Formula	Space group	Method	Remark	Heat of formation [eV atom⁻¹]
S₈SnTaV₂	P2/m	LDA	doubtful	-0.87